DFT results

Within PET-OMat-S+D3(BJ) (machine-learned potential), the point defect P_Se (site 2 of 3) in monoclinic Zn₅S₂Se₃ (space group Cm) (1 out of 9) is found to have a substitution energy of 1.7 eV. Within vdW-DF-cx, a hexagonal MnCuGa(101̄0) slab (space group P6̄2m) (film thickness 14.1 Å) is found to have a density of states within about 0.2 eV of the Fermi level of 0.671 states/eV per atom, a spin polarisation near the Fermi level of -42.26 % and a largest spin moment on one atom of 3.813 μB. rhombohedral Ir₄Sb₄Se₃S (space group R3) was studied in vdW-DF-cx, where its calculated band gap equals 1.2 eV. orthorhombic Zr₂Pt₂SiGe (space group Pmn2₁) was studied in r2SCAN meta-GGA, where its mean distance from Ge to its 9 nearest neighbours equals 2.713 Å. Within DFT (PBEsol), rhombohedral Ti₈Pb₃SiN₄ (space group R3̄m) is found to have a volume of 14 Å³/atom. triclinic In₇PAs₆ (space group P1) was studied in PBEsol+D3, where its calculated gap between filled and empty levels equals 0.000 eV. BaTa2S6 (space group C2/m) was studied in rSCAN, where its calculated band gap equals 1.5 eV. Within TPSS, P substituting for O (site 6 of 8) in Ga3AlSiO8 (space group Cm) (1 in 16) is found to have a calculated widest gap near the Fermi level of 0.550 eV and a calculated gap between filled and empty levels of 0.550 eV. The point defect As_Si (site 2 of 4) in monoclinic SnSi₂ (space group P2/m) (1 out of 16) was studied in r²SCAN+D3(BJ)-ATM, where its substitution energy equals 0.2 eV. Within MACE-MPA-0 (machine-learned potential), tetragonal Ca₆GaAl (space group I4/mmm) is found to have a shear modulus (Hill average) of 15.55 GPa, a Young's modulus (Hill average) of 37.62 GPa, an elastic constant C11 of 42.16 GPa, an elastic constant C12 of 9.82 GPa, an elastic constant C13 of 15.88 GPa and an elastic constant C33 of 28.19 GPa. The neutral point defect V_Ga in tetragonal Sc₂AgGa (space group P4/mmm) (supercell size: 32 atoms) was studied in HSE06 hybrid DFT, where its density of states within about 0.4 eV of the Fermi level equals 0.522 states/eV per atom. a tetragonal Mg₂STe(1 1 0) slab (space group I4̄2d) (film thickness 6.4 Å) was studied in HISS (remark: doubtful: it includes the strain energy of another functional's geometry), where its surface energy equals 0.5 J/m2. Within HSE12s, a tetragonal PdAu₄Ag₃(1 0 0) slab (space group I4/mmm) (film thickness 8.1 Å) is found to have a calculated band gap of 0.0 eV. Within PET-OMat-S (machine-learned potential), the neutral point defect V_Mg (7-fold site) in trigonal Mg₆La₂Si₃ (space group P31m) (66-atom supercell, elemental reference states) is found to have a formation energy of 1.3 eV. The neutral point defect Heᵢ in orthorhombic Mn₃Ir₄Ga (space group Pmmm) (supercell size: 32 atoms) was studied in r2SCAN meta-GGA, where its density of states within about 0.4 eV of the Fermi level equals 0.708 states/eV per atom, its spin polarisation near the Fermi level equals 28.00 %, its net spin moment of the cell equals 40.81 μB and its largest spin moment on one atom equals 3.558 μB. monoclinic BaPtAuBiSb (space group P2₁/m) was studied in MS0, where its volume equals 26 Å³/atom.